{"compound": "BaPdGe2", "space_group": "#166", "method": "AM05", "ΔH_f [eV/atom]": -0.66}
{"compound": "Li4HgN2", "space_group": "#166", "method": "mBJ", "hole conductivity effective mass (directional harmonic mean) [mₑ]": 1.338}
{"compound": "Y2Ni2Te", "space_group": "P-6m2", "system": "-2% biaxial strain in the (0001) plane", "method": "PBEsol+DMFT", "calculated bandgap energy [eV]": 0.00}
{"compound": "Mg2HfO4", "space_group": "#12", "method": "SevenNet-l3i5+D3(BJ) (machine-learned potential)", "atomic volume [A^3/atom]": 12.8}